DFT results

N12 gives ScSiTe₃ (#162) a theoretical minimum vertical band gap of 0.840 eV.